Calculated properties

rhombohedral ZnCdSeTe (R3m), -3.6% equibiaxial strain in (10-10), other strain components zero | PET-OMat-S (machine-learned potential) (remark: without LO-TO splitting) | top optical phonon 220 cm-1
rhombohedral ordered CdSe₀.₅Te₀.₅ (R3m) | bond-order (force field) (remark: without LO-TO splitting) | top optical phonon 215 cm-1